Q: What does DFT-r2SCAN give for AuBaGe (space group P-6m2, no. 187)?
A: The closest Au–Ge contact distance is 2.58 Å and the closest Ba–Au contact distance is 3.56 Å.

Q: What does r²SCAN+rVV10 give for Bi₃CuPr₅ (space group P6₃/mcm, no. 193)?
A: The closest Pr–Cu contact distance is 2.97 Å, the closest Pr–Bi contact distance is 3.27 Å and the minimum Pr–Pr interatomic distance is 3.29 Å.

Q: What does DFT-r2SCAN give for Cu₃TmS₃ (space group R-3, no. 148)?
A: The closest Cu–S contact distance is 2.30 Å and the closest Tm–S contact distance is 2.70 Å.

Q: What does r²SCAN+rVV10 give for PaCs₂I₅F (space group I4mm, no. 107)?
A: The closest Pa–F contact distance is 2.06 Å, the closest Pa–I contact distance is 3.01 Å and the closest Cs–I contact distance is 4.09 Å.

Q: What does DFT-r2SCAN give for BaSn4 (space group Cmcm)?
A: The minimum Sn–Sn interatomic distance is 2.89 Å and the closest Ba–Sn contact distance is 3.57 Å.

Task: estimate the DFT-r2SCAN result for Rh₃Mn₃ScP₄ (space group P-6m2, no. 187).
Answer: closest Rh–P contact distance 2.30 Å, closest Mn–P contact distance 2.50 Å and closest Sc–P contact distance 2.82 Å

Task: estimate the DFT-r2SCAN result for BaTeO₄ (barium tellurate) (space group Pbcn, no. 60).
Answer: closest Te–O contact distance 1.85 Å and closest Ba–O contact distance 2.66 Å

Task: estimate the DFT-r2SCAN result for Gd₂B₅ (space group P2₁/c, no. 14).
Answer: minimum B–B interatomic distance 1.65 Å and closest Gd–B contact distance 2.63 Å

Task: estimate the r²SCAN+rVV10 result for CeK₃P₂ (space group Ibam, no. 72).
Answer: closest Ce–P contact distance 2.84 Å and closest K–P contact distance 3.18 Å

Task: estimate the DFT-r2SCAN result for ScCuNaCl₅ (space group C2/c, no. 15).
Answer: closest Cu–Cl contact distance 2.28 Å, closest Sc–Cl contact distance 2.48 Å and closest Na–Cl contact distance 2.76 Å

Task: estimate the r²SCAN+U result for Pu₃O₅N (space group C2/c, no. 15).
Answer: closest Pu–N contact distance 2.21 Å and closest Pu–O contact distance 2.29 Å

Q: What does DFT-r2SCAN give for YRuAsO (space group P4/nmm)?
A: The closest Y–O contact distance is 2.26 Å and the closest Ru–As contact distance is 2.41 Å.

Task: estimate the DFT-r2SCAN result for CaPdAl2 (space group Cmcm).
Answer: closest Pd–Al contact distance 2.55 Å and closest Ca–Pd contact distance 2.86 Å

Q: What does r²SCAN+rVV10 give for NiNb₂Se₆ (space group C2/m, no. 12)?
A: The closest Ni–Se contact distance is 2.31 Å and the closest Nb–Se contact distance is 2.59 Å.

Task: estimate the r²SCAN+rVV10 result for CaLiNaCl₄ (space group Imma, no. 74).
Answer: closest Li–Cl contact distance 2.38 Å, closest Ca–Cl contact distance 2.70 Å and closest Na–Cl contact distance 2.75 Å

Task: estimate the r²SCAN+U result for Fe₂(OH)₃Cl (iron(II) hydroxychloride) (space group P2₁/c, no. 14).
Answer: closest O–H contact distance 0.97 Å, closest Fe–O contact distance 2.04 Å and closest H–Cl contact distance 2.29 Å